r2SCAN+rVV10 run on MoCu2Te4 [I-42m] finished: splitting of the top two valence bands = 0.00 eV
r2SCAN+rVV10 run on Ba3SiI2 [Fddd] finished: splitting of the top two valence bands = 0.00 eV
DFT (r2SCAN) run on Ho3Tm5N8 [R-3m] finished: splitting of the top two valence bands = 0.00 eV
DFT (r2SCAN) run on V9O25P [I-4] finished: splitting of the top two valence bands = 0.00 eV
DFT (r2SCAN) run on RuZrTe [F-43m] finished: splitting of the top two valence bands = 0.00 eV
r2SCAN+rVV10 run on CsGeBrF2 [P2_1/m] finished: splitting of the top two valence bands = 0.00 eV
r2SCAN+rVV10 run on MgCaSrBr6 [P-31c] finished: splitting of the top two valence bands = 0.03 eV
DFT (r2SCAN) run on In4Cs2O7 [P-31m] finished: splitting of the top two valence bands = 0.00 eV
DFT (r2SCAN) run on WNa3O3N [Pmn2_1] finished: splitting of the top two valence bands = 0.00 eV
DFT (r2SCAN) run on B2O3 [P2_12_12_1] finished: splitting of the top two valence bands = 0.00 eV
DFT (r2SCAN) run on NpTlRb2O6 [I4/mmm] finished: splitting of the top two valence bands = 0.00 eV
DFT (r2SCAN) run on SrZnOS [P212121] finished: splitting of the top two valence bands = 0.00 eV
DFT (r2SCAN) run on Ba2CaOsN4 [Pmmn] finished: splitting of the top two valence bands = 0.00 eV
DFT (r2SCAN) run on CaMgB14 [Imma] finished: splitting of the top two valence bands = 0.11 eV
DFT (r2SCAN) run on ZrSrSiO5 [C2/c] finished: splitting of the top two valence bands = 0.02 eV
DFT (r2SCAN) run on BiLaO3 [Pnma] finished: splitting of the top two valence bands = 0.28 eV
r2SCAN+rVV10 run on C5H6N2O5 [P-1] finished: splitting of the top two valence bands = 0.49 eV
DFT (r2SCAN) run on Zn3La4O9 [Pnma] finished: splitting of the top two valence bands = 0.00 eV
r2SCAN+rVV10 run on C10H20O6 [P2_1] finished: splitting of the top two valence bands = 0.00 eV
DFT (r2SCAN) run on NbSnScO6 [P4_2nm] finished: splitting of the top two valence bands = 0.28 eV
r2SCAN+rVV10 run on C8H9N3O2 [P-1] finished: splitting of the top two valence bands = 0.01 eV
r2SCAN+U+rVV10 run on C4H14N2O10Te2V2 [P-1] finished: splitting of the top two valence bands = 0.19 eV
DFT (r2SCAN) run on NaPtIrO4 [Imma] finished: splitting of the top two valence bands = 0.04 eV
DFT (r2SCAN) run on PaLi5Se5 [C2/m] finished: splitting of the top two valence bands = 0.01 eV